DFT results

B2AsN (Cm) was studied in PET-MAD-S 1.6 (machine-learned potential), where its E_mix (ref. BAs and BN, both P63mc) equals 563.9 meV atom⁻¹.